Computed values

[r²SCAN+rVV10] 2L α-In2Se3 (AbBcA/BaCcB, tetrahedral sides outward), strain: -4% biaxial, stacking order: bottom → top, anions: uppercase (remark: not checked against measurements; a layer's own planes slip at some shifts, so it may keep its form only by symmetry): perpendicular distance between facing atomic planes of neighbouring layers = 3.151 angstrom, potential step ΔV (upper minus lower vacuum) = 12.7 mV, wavenumber of the rigid-layer shear mode = 11.1 cm⁻¹, rigid-layer breathing mode frequency = 20.9 cm⁻¹, V_top − V_bottom (mean electrostatic potential at each layer's atoms) = 13.0 mV, interlayer charge transfer (electrons moved from the lower to the upper layer) = -0.40 ×10¹² cm⁻²
[rev-vdW-DF2] Ga2Se3/Ga2Se3 bilayer with α-In2Se3-type layers, sixfold sides facing each other and stacking sequence AbBcA BaCcB, stacking written from the bottom layer up, anion sites capitalized (remark: not checked against measurements; sensitive to the choice of valence shells): perpendicular distance between facing atomic planes of neighbouring layers = 3.097 angstrom
[rev-vdW-DF2] AbbA BaC-stacked antiparallel heterobilayer of ZrSe2 on GaSe, stacking written from the bottom layer up, anion sites capitalized, lattice mismatch fully accommodated by strain (remark: not checked against measurements; sensitive to the choice of valence shells): perpendicular distance between facing atomic planes of neighbouring layers = 3.197 angstrom
[rev-vdW-DF2] pair of identically oriented InSe monolayers stacked as AbbA BccB, layers pressed together at 0.5 GPa, registry given from bottom to top, anions as capital letters (remark: not checked against measurements; sensitive to the choice of valence shells): perpendicular distance between facing atomic planes of neighbouring layers = 2.917 angstrom
[r²SCAN+rVV10] a parallel bilayer of MoS2 in AbA BcB stacking, at -1% biaxial strain, sites lettered from the bottom, anions in capitals (remark: not checked against measurements): perpendicular distance between facing atomic planes of neighbouring layers = 3.125 angstrom, potential step ΔV (upper minus lower vacuum) = -51.2 mV, wavenumber of the rigid-layer shear mode = 20.9 cm⁻¹, rigid-layer breathing mode frequency = 35.8 cm⁻¹, K-point splitting of the top two valence bands = 55 meV, V_top − V_bottom (mean electrostatic potential at each layer's atoms) = -50.0 mV
[LDA] antiparallel HfSe2 homobilayer with the stacking sequence AbC AcB, strain: -2% biaxial, stacking order: bottom → top, anions: uppercase (remark: not checked against measurements; rough, as the gap is nearly or fully closed): perpendicular distance between facing atomic planes of neighbouring layers = 2.959 angstrom, potential step ΔV (upper minus lower vacuum) = 24.3 mV, wavenumber of the rigid-layer shear mode = 11.7 cm⁻¹, rigid-layer breathing mode frequency = 29.4 cm⁻¹, V_top − V_bottom (mean electrostatic potential at each layer's atoms) = -0.5 mV
[r²SCAN+rVV10] stack of two MoSSe monolayers with opposing dipoles (Se-Mo-S/S-Mo-Se) in the AbA BcB arrangement, stacking written from the bottom layer up, anion sites capitalized (remark: not checked against measurements): perpendicular distance between facing atomic planes of neighbouring layers = 3.063 angstrom, potential step ΔV (upper minus lower vacuum) = -66.1 mV, wavenumber of the rigid-layer shear mode = 19.2 cm⁻¹, rigid-layer breathing mode frequency = 32.7 cm⁻¹, K-point splitting of the top two valence bands = 68 meV, V_top − V_bottom (mean electrostatic potential at each layer's atoms) = -64.8 mV
[r²SCAN+rVV10] antiparallel bilayer of WSi2N4 in AbBcBbA CbBaBbC stacking, stacking written from the bottom layer up, anion sites capitalized: perpendicular distance between facing atomic planes of neighbouring layers = 3.125 angstrom, wavenumber of the rigid-layer shear mode = 8.2 cm⁻¹, rigid-layer breathing mode frequency = 26.2 cm⁻¹
[r²SCAN+rVV10] rhombohedral-stacked bilayer BN (Ab Bc from bottom to top), layers pressed together at 8 GPa, registry given from bottom to top, anions as capital letters (remark: not checked against measurements): perpendicular distance between facing atomic planes of neighbouring layers = 2.917 angstrom, potential step ΔV (upper minus lower vacuum) = 288.9 mV, wavenumber of the rigid-layer shear mode = 62.6 cm⁻¹, rigid-layer breathing mode frequency = 165.4 cm⁻¹, V_top − V_bottom (mean electrostatic potential at each layer's atoms) = 280.5 mV, interlayer charge transfer (electrons moved from the lower to the upper layer) = -8.59 ×10¹² cm⁻²
[optB86b-vdW] antiparallel ZrSe2 homobilayer with the stacking sequence AbC AcB, strain: +4% biaxial, stacking order: bottom → top, anions: uppercase (remark: not checked against measurements; sensitive to the choice of valence shells): perpendicular distance between facing atomic planes of neighbouring layers = 3.075 angstrom
[rev-vdW-DF2] bilayer H-MoTe2 at 0° twist with the stacking sequence AbA BcB, strain: +4% biaxial, stacking order: bottom → top, anions: uppercase (remark: not checked against measurements; sensitive to the choice of valence shells): perpendicular distance between facing atomic planes of neighbouring layers = 3.330 angstrom
[rev-vdW-DF2] bilayer van der Waals heterostructure of PtSe2 on HfS2 with parallel AbC AbC stacking, stacking written from the bottom layer up, anion sites capitalized, lattice mismatch fully accommodated by strain (remark: not checked against measurements; sensitive to the choice of valence shells): perpendicular distance between facing atomic planes of neighbouring layers = 2.945 angstrom
[LDA] H-MoSTe/WSe2 van der Waals bilayer (AbA BaB, upper layer ordered S-Mo-Te from the interface), stacking written from the bottom layer up, anion sites capitalized, lattice mismatch fully accommodated by strain (remark: not checked against measurements): perpendicular distance between facing atomic planes of neighbouring layers = 2.972 angstrom, potential step ΔV (upper minus lower vacuum) = 1300.2 mV, wavenumber of the rigid-layer shear mode = 17.4 cm⁻¹, rigid-layer breathing mode frequency = 30.9 cm⁻¹
[LDA] a bilayer of MoSSe (Se-Mo-S from the bottom) on WSe2 in AbA BaB stacking, sites lettered from the bottom, anions in capitals, strained to a common lattice (remark: not checked against measurements): perpendicular distance between facing atomic planes of neighbouring layers = 3.066 angstrom, potential step ΔV (upper minus lower vacuum) = -755.3 mV, wavenumber of the rigid-layer shear mode = 20.8 cm⁻¹, rigid-layer breathing mode frequency = 31.7 cm⁻¹
[optB86b-vdW] a parallel bilayer of WS2 on MoS2 in AbA BcB stacking, sites lettered from the bottom, anions in capitals, strained to a common lattice (remark: not checked against measurements; sensitive to the choice of valence shells): perpendicular distance between facing atomic planes of neighbouring layers = 3.057 angstrom
[LDA] antiparallel PtSe2 homobilayer with the stacking sequence AbC AcB, strain: -2% biaxial, stacking order: bottom → top, anions: uppercase (remark: not checked against measurements): perpendicular distance between facing atomic planes of neighbouring layers = 2.715 angstrom, potential step ΔV (upper minus lower vacuum) = 108.8 mV, wavenumber of the rigid-layer shear mode = 20.1 cm⁻¹, rigid-layer breathing mode frequency = 29.2 cm⁻¹, V_top − V_bottom (mean electrostatic potential at each layer's atoms) = 93.7 mV
[LDA] 3R-stacked bilayer WSe2 (AbA BcB), strain: +4% biaxial, stacking order: bottom → top, anions: uppercase (remark: not checked against measurements): perpendicular distance between facing atomic planes of neighbouring layers = 2.997 angstrom, potential step ΔV (upper minus lower vacuum) = -86.4 mV, wavenumber of the rigid-layer shear mode = 17.5 cm⁻¹, rigid-layer breathing mode frequency = 27.3 cm⁻¹, K-point splitting of the top two valence bands = 100 meV, V_top − V_bottom (mean electrostatic potential at each layer's atoms) = -85.4 mV
[optB86b-vdW] untwisted (0°) bilayer of HfSe2 atop GaSe with the bottom-to-top stacking sequence AbbA BcA, stacking written from the bottom layer up, anion sites capitalized, lattice mismatch fully accommodated by strain (remark: not checked against measurements; sensitive to the choice of valence shells): perpendicular distance between facing atomic planes of neighbouring layers = 3.126 angstrom
[rev-vdW-DF2] a bilayer of PtSSe (S-Pt-Se from the bottom) on H-MoTe2 in AbA BaC stacking, sites lettered from the bottom, anions in capitals, strained to a common lattice (remark: not checked against measurements; sensitive to the choice of valence shells): perpendicular distance between facing atomic planes of neighbouring layers = 3.120 angstrom
[LDA] antiparallel two-layer stack with ZrSe2 below, SnSe2 above and atomic planes ordered AbC AcB from the bottom up, stacking written from the bottom layer up, anion sites capitalized, lattice mismatch fully accommodated by strain (remark: not checked against measurements): perpendicular distance between facing atomic planes of neighbouring layers = 2.821 angstrom, potential step ΔV (upper minus lower vacuum) = 109.8 mV, wavenumber of the rigid-layer shear mode = 17.5 cm⁻¹, rigid-layer breathing mode frequency = 34.3 cm⁻¹
[r²SCAN+rVV10] parallel bilayer of Bi2Se3 on InSe in AbbA BcAbC stacking, stacking written from the bottom layer up, anion sites capitalized, lattice mismatch fully accommodated by strain (remark: not checked against measurements): perpendicular distance between facing atomic planes of neighbouring layers = 3.016 angstrom, potential step ΔV (upper minus lower vacuum) = -3.2 mV, wavenumber of the rigid-layer shear mode = 11.8 cm⁻¹, rigid-layer breathing mode frequency = 21.2 cm⁻¹, interlayer charge transfer (electrons moved from the lower to the upper layer) = 1.09 ×10¹² cm⁻²
[LDA] 3R-stacked bilayer WS2 (AbA BcB), layers pressed together at 1 GPa, registry given from bottom to top, anions as capital letters (remark: not checked against measurements): perpendicular distance between facing atomic planes of neighbouring layers = 2.829 angstrom, potential step ΔV (upper minus lower vacuum) = -98.1 mV, wavenumber of the rigid-layer shear mode = 22.9 cm⁻¹, rigid-layer breathing mode frequency = 35.6 cm⁻¹, K-point splitting of the top two valence bands = 114 meV, V_top − V_bottom (mean electrostatic potential at each layer's atoms) = -96.1 mV
[optB86b-vdW] an antiparallel bilayer of SnSe2 on GaSe in AbbA BaC stacking, sites lettered from the bottom, anions in capitals, strained to a common lattice (remark: not checked against measurements; sensitive to the choice of valence shells): perpendicular distance between facing atomic planes of neighbouring layers = 3.150 angstrom
[rev-vdW-DF2] an antiparallel bilayer of SnS2 in AbC AcB stacking, at -2% biaxial strain, sites lettered from the bottom, anions in capitals (remark: not checked against measurements; sensitive to the choice of valence shells): perpendicular distance between facing atomic planes of neighbouring layers = 2.981 angstrom
[optB86b-vdW] bilayer of α-In2Se3-type In2S3 (fourfold side down) in AbBcA BcCaB stacking, stacking written from the bottom layer up, anion sites capitalized (remark: not checked against measurements; rough, as the gap is nearly or fully closed; a layer's own planes slip at some shifts, so it may keep its form only by symmetry; sensitive to the choice of valence shells): perpendicular distance between facing atomic planes of neighbouring layers = 2.878 angstrom
[rev-vdW-DF2] 3R-stacked bilayer MoSe2 (AbA BcB), strain: +1% biaxial, stacking order: bottom → top, anions: uppercase (remark: not checked against measurements; sensitive to the choice of valence shells): perpendicular distance between facing atomic planes of neighbouring layers = 3.133 angstrom
[rev-vdW-DF2] antiparallel two-layer stack with HfS2 below, SnS2 above and atomic planes ordered AbC AcB from the bottom up, stacking written from the bottom layer up, anion sites capitalized, lattice mismatch fully accommodated by strain (remark: not checked against measurements; sensitive to the choice of valence shells): perpendicular distance between facing atomic planes of neighbouring layers = 2.966 angstrom
[rev-vdW-DF2] antiparallel PtS2 homobilayer with the stacking sequence AbC AcB, layers pressed together at 4 GPa, registry given from bottom to top, anions as capital letters (remark: not checked against measurements; sensitive to the choice of valence shells): perpendicular distance between facing atomic planes of neighbouring layers = 2.448 angstrom
[rev-vdW-DF2] antiparallel two-layer stack with HfSe2 below, PtSe2 above and atomic planes ordered AbC AcB from the bottom up, stacking written from the bottom layer up, anion sites capitalized, lattice mismatch fully accommodated by strain (remark: not checked against measurements; sensitive to the choice of valence shells): perpendicular distance between facing atomic planes of neighbouring layers = 3.018 angstrom
[rev-vdW-DF2] antiparallel two-layer stack with HfS2 below, PtS2 above and atomic planes ordered AbC AcB from the bottom up, stacking written from the bottom layer up, anion sites capitalized, lattice mismatch fully accommodated by strain (remark: not checked against measurements; sensitive to the choice of valence shells): perpendicular distance between facing atomic planes of neighbouring layers = 2.944 angstrom
[optB86b-vdW] a bilayer of WSSe (S-W-Se from the bottom) on MoSSe (Se-Mo-S from the bottom) in AbA BcB stacking, sites lettered from the bottom, anions in capitals, strained to a common lattice (remark: not checked against measurements; sensitive to the choice of valence shells): perpendicular distance between facing atomic planes of neighbouring layers = 3.015 angstrom
[r²SCAN+rVV10] parallel bilayer of GaS on H-MoTe2 in AbA BccB stacking, stacking written from the bottom layer up, anion sites capitalized, lattice mismatch fully accommodated by strain (remark: not checked against measurements): perpendicular distance between facing atomic planes of neighbouring layers = 3.374 angstrom, potential step ΔV (upper minus lower vacuum) = 6.1 mV, wavenumber of the rigid-layer shear mode = 15.9 cm⁻¹, rigid-layer breathing mode frequency = 26.9 cm⁻¹, interlayer charge transfer (electrons moved from the lower to the upper layer) = 0.52 ×10¹² cm⁻²